Computed values

Task: estimate the DFT-PBEsol result for rhombohedral INaPbSe (R3m).
Answer: static εr 17

Q: What does LDA+U give for trigonal MgMnO6Te (P312) (remark: not the ground state; without LO-TO splitting)?
A: The maximum zone-center phonon frequency (no LO-TO splitting) is 692 cm⁻¹.

Task: estimate the DFT-PBEsol result for tetragonal Fe2Ti3Zn (P4/mmm) (at 2.5 GPa) (remark: without LO-TO splitting).
Answer: maximum zone-center phonon frequency (no LO-TO splitting) 354 cm⁻¹

Task: estimate the DFT-r2SCAN result for Cu2GaAlSe4 (I-4) (remark: without LO-TO splitting).
Answer: maximum zone-center phonon frequency (no LO-TO splitting) 348 cm⁻¹

Q: What does DFT-PBEsol give for Mg3AuN (Pm-3m)?
A: The softest optical mode frequency at q = 0 (negative if unstable) is 118.9 cm⁻¹, the electron-phonon coupling strength λ is 0.289 and the 300 K electron mean free path is 14.31 nm.

Q: What does DFT (LDA) give for tetragonal MnSnZn (P4/nmm) (remark: not the ground state)?
A: The magnetic moment is 0.8 μB/atom.

Q: What does DFT-PBEsol give for rhombohedral Cu5W (R32)?
A: The K0 is 193 GPa.

Task: estimate the DFT-r2SCAN result for tetragonal HfIrRh2 (P4/mmm).
Answer: volume per atom 15 Å^3/atom

Q: What does DFT-r2SCAN give for CuAu-ordered GaAlAs2 (P-4m2) (remark: doubtful: two programs disagree under PBEsol)?
A: The c-axis component of the lattice thermal conductivity tensor at room temperature is 40.25 W/m-K.
As measured, Al0.5Ga0.5As (alloy, F-43m) has a thermal conductivity of 11 W/(m K) (alloy).

Task: estimate the BEEF-vdW result for tetragonal Mo2Ru (I4/mmm).
Answer: volume per atom 15 Å^3/atom

Task: estimate the DFT-r2SCAN result for tetragonal AsCa2CsRbSb (P4mm).
Answer: ΔHf -1.0 eV per atom

Q: What does DFT-PBEsol give for triclinic Lu2O6ScY (P1)?
A: The computed Eg^dir is 4.273 eV.